Simulation summary

Crystal, Symmetry, Functional, Total magnetic moment per atom [μB/atom]
monoclinic iodine(V) oxide, P21/c, r²SCANh, 0.00